Calculated properties

Mg₂Zn₃SSe₄ [Cm] | PBEsol | hole mass (harmonic mean over directions): 0.364 m_e | shear modulus (Hill average): 22.22 GPa | Young's modulus (Hill average): 59.27 GPa | Poisson's ratio (Hill average): 0.334 | longitudinal speed of sound in a polycrystal: 4.572 km/s
Ba₄SeTe₃ [Cmmm], Sb_Se defect, 1 in 4 | HSE06 (remark: doubtful: it includes the strain energy of another functional's geometry) | substitution energy: 3.14 eV
NbReS₄ [P1̄], isolated sheet, 1 layer | r2SCAN | ionization potential: 6.07 eV
Ti₂Pd₅ [P1̄], neutral V_Pd defect (next to 8 Pd and 4 Ti), 28-atom cell | PBEsol | density of states within about 0.4 eV of the Fermi level: 0.746 states/eV per atom
PtSbSe [P2₁3], (001) facet, 12.7 Å film | rev-vdW-DF2 | work function: 4.83 eV
YNiAl₃ [Pnma], (001) facet, 21.1 Å film | HSEsol | work function: 2.97 eV
L12 MnPt₃ [Pm3̄m], (311) facet, 7.0 Å film | PBEsol | work function: 5.14 eV
Sn₄GeSi₃ [P1], neutral V_Ge defect, 32-atom cell | r2SCAN | mean outward shift of the defect site's first shell of neighbours: -0.516 Å | largest shift of a host atom: 2.254 Å
MgY₃N, (101̄0) surface slab, about 8 Å thick ({211} on the underlying cubic axes), with La for the outermost Y | HSE06 | computed band gap: 0.00 eV
TiMo3 [Cmmm], (010) surface, 4.5 Å film | HSEsol (remark: doubtful: it includes the strain energy of another functional's geometry) | surface energy: 3.03 J/m²
Hf₃ZrTi₂N₆ [P4/mmm], neutral V_N defect (next to 2 Hf and 4 Ti), 48-atom cell | PBEsol | density of states within about 0.4 eV of the Fermi level: 0.377 states/eV per atom
BaRhF₆ (barium hexafluororhodate(IV)) [R3̄m], O_F defect, 5.56% O | optPBE-vdW | density of states within about 0.4 eV of the Fermi level: 0.513 states/eV per atom | spin polarisation near the Fermi level: -41.31 % | net spin moment of the cell: 4.001 μB | largest spin moment on one atom: 0.916 μB
ScTlGeBr₆ [P312], (112̄0) facet, 7.0 Å film | r2SCAN | computed band gap: 3.26 eV
La₇Bi₂SbN₂ [I4/mmm], Fe_Bi defect, 1 in 4 | HISS | net spin moment of the cell: 2.941 μB | largest spin moment on one atom: 3.228 μB
Si₅C [P2/m], Ga_Si defect (site 3 of 5), 1 in 20 | r²SCAN+SOC | substitution energy: 0.53 eV
B₄P₂AsSb [R3m] | N12-SX | computed widest gap near the Fermi level: 0.943 eV | computed gap between filled and empty levels: 0.943 eV